With LDA, we obtain for NaHg (R3̄m) (at 4 gigapascals) (remark: doubtful: it includes the strain energy of another functional's geometry) an enthalpy relative to the Pmma phase of 135.4 meV/atom.